NbCoPb intermetallic (F-43m), +3% biaxial strain in the (110) plane by PET-OMAD-S (machine-learned potential) (remark: without LO-TO splitting) => top optical phonon 233 cm-1
B<sub>5</sub>In<sub>2</sub>P<sub>2</sub>Sb<sub>5</sub> (Cm) by PBEsol => volume 18.7 Å³/atom